Calculated properties

With r2SCAN meta-GGA, we obtain for monoclinic BaI₆MgNa₂ [No. 4] an incompressibility of 16 GPa.

Calculations on Co2O(AsO4) [C2/c] with r2SCAN meta-GGA yield an incompressibility of 126 GPa.

With r2SCAN meta-GGA, we obtain for orthorhombic CCr₆Ga₂GeN₂ [No. 63] an incompressibility of 148 GPa.

Calculations on CuAu-I-type MnPt with r2SCAN meta-GGA yield an incompressibility of 182 GPa.

Calculations on tetragonal CCo₃Zr₅ [No. 123] with r2SCAN meta-GGA yield an incompressibility of 140 GPa.

With r2SCAN meta-GGA, we obtain for orthorhombic Al₈Fe₇ [No. 20] an incompressibility of 129 GPa.

With r2SCAN meta-GGA, we obtain for rhombohedral Mn₈SiV₇ [No. 160] an incompressibility of 96 GPa.

With r2SCAN+rVV10, we obtain for MgSO4·5H2O [P-1] an incompressibility of 41 GPa.

With r2SCAN meta-GGA, we obtain for tetragonal Cr₆Ga₄Pd [No. 123] an incompressibility of 96 GPa.

Calculations on tetragonal Al₄PdPt₆Y [No. 139] with r2SCAN meta-GGA yield an incompressibility of 182 GPa.

Calculations on rock-salt CdS with r2SCAN+rVV10 yield an incompressibility of 86 GPa. Experimentally, CdS (hexagonal, P63mc) has a bulk modulus of 59 GPa (293 K, polycrystal average from single-crystal data).

With r2SCAN+U, we obtain for ZnInMoO4 [Imma] an incompressibility of 162 GPa.

With r2SCAN+U, we obtain for orthorhombic FeIn₂O₆V [No. 29] an incompressibility of 187 GPa.

Calculations on Na2Cu3O4 [C2/m] with r2SCAN+U yield an incompressibility of 102 GPa.

With r2SCAN meta-GGA, we obtain for cubic Mn₃Ni₂₄Si₅ [No. 221] an incompressibility of 215 GPa.

With r2SCAN meta-GGA, we obtain for tetragonal Nb₂PtRh₄Ru [No. 139] an incompressibility of 280 GPa.

Calculations on Bi2O2Se [I4/mmm] with r2SCAN meta-GGA yield an incompressibility of 87 GPa.

With r2SCAN meta-GGA, we obtain for orthorhombic BeGeN₂ [No. 33] an incompressibility of 208 GPa.

Calculations on orthorhombic CaN₂Ti [No. 59] with r2SCAN meta-GGA yield an incompressibility of 131 GPa.

Calculations on trigonal O₆V₅ [No. 151] with r2SCAN meta-GGA yield an incompressibility of 178 GPa.

Calculations on orthorhombic InPtRhSb [No. 31] with r2SCAN+rVV10 yield an incompressibility of 117 GPa.

With r2SCAN meta-GGA, we obtain for BaNdCuO2(BO3) [P4bm] an incompressibility of 118 GPa.

With r2SCAN+rVV10, we obtain for rhombohedral MgO₃Te [No. 148] an incompressibility of 40 GPa.

Calculations on trigonal Co₉MnSi₂Tm₅Zr [No. 156] with r2SCAN meta-GGA yield an incompressibility of 131 GPa.

With r2SCAN meta-GGA, we obtain for La3Re3O11 [Pn-3] an incompressibility of 171 GPa.

With r2SCAN+U, we obtain for MnFeSc2O6 [Ibca] an incompressibility of 171 GPa.

Calculations on monoclinic AlB₃C₃ [No. 12] with r2SCAN meta-GGA yield an incompressibility of 188 GPa.

Calculations on orthorhombic CuFe₂Ni₂PbY₁₂ [No. 71] with r2SCAN meta-GGA yield an incompressibility of 55 GPa.

With r2SCAN+U, we obtain for hexagonal Cu₄FeIn₈Mn₃O₂₀ [No. 187] an incompressibility of 164 GPa.

With r2SCAN meta-GGA, we obtain for hexagonal B₆FeTi₂ [No. 191] an incompressibility of 252 GPa.

Calculations on monoclinic Be₃CrMo₂N₆ [No. 8] with r2SCAN meta-GGA yield an incompressibility of 288 GPa.

Calculations on monoclinic HNO₅Si₃ [No. 8] with r2SCAN+rVV10 yield an incompressibility of 23 GPa.